First-principles data

crystal, symmetry, method, result
AmBa₂O₆Ta, C2/m, r2SCAN, formation enthalpy -3.26 eV per atom
Al₃TiZr₅, P6₃/mcm, r2SCAN, 4d orbital population per Zr atom (occupied states) 3.2; band center ε_4d − E_F of occupied Zr states -1.44 eV; 3d orbital population per Ti atom (occupied states) 2.8; band center ε_3d − E_F of occupied Ti states -1.22 eV; 3p orbital population per Al atom (occupied states) 2.4; band center ε_3p − E_F of occupied Al states -2.00 eV